Task: estimate the DFT-PBEsol result for ordered W<sub>0.25</sub>Mo<sub>0.75</sub>Si<sub>2</sub> (C2/m).
Answer: calculated band gap 0.0 eV